Calculated properties

DFT (LDA) predicts that tetragonal ordered TiZn₀.₇₅Hg₀.₂₅ in No. 139 has a magnetic moment per atom of 0.0 μB/atom. PET-OMat-S (machine-learned potential) gives BaAu2Cu3 in P6/mmm a bulk modulus K of 79 GPa. DFT-PBEsol gives triclinic AlInCdSe₃Te in No. 1 (+1.2% axial strain in the [100] direction) (remark: without LO-TO splitting) an ω_max(Γ) of 353 1/cm. DFT-PBEsol gives tetragonal hafnium ruthenium copper silicide HfRuCuSi₂ in No. 119 (+1.5% (001) biaxial strain) (remark: without LO-TO splitting) an ω_max(Γ) of 537 1/cm. DFT-r2SCAN gives cubic RhSbSe in No. 198 a softest optical mode frequency at q = 0 (negative if unstable) of 103.9 1/cm, an orientation-averaged phonon thermal conductivity at 300 K of 16.02 W/mK and an isotopically pure lattice thermal conductivity κ_pure at 300 K, averaged over x, y and z of 16.82 W/mK. DFT-r2SCAN predicts that Y3ScC2Se2 in P3m1 has a lattice parameter a of 3.705 Å, a c-axis lattice parameter of 13.01 Å, a mass density of 5.300 g/cm^3 and a mean nearest-neighbour (NN) spacing of 2.589 Å. DFT-PBEsol gives Sr2CaAl in P4/mmm (remark: without LO-TO splitting) an ω_max(Γ) of 190 1/cm. r2SCAN+rVV10+SOC predicts that tetragonal Mg-La-Zn compound Mg₂LaZn₄ in No. 139 has an E_f of -0.2 eV atom⁻¹.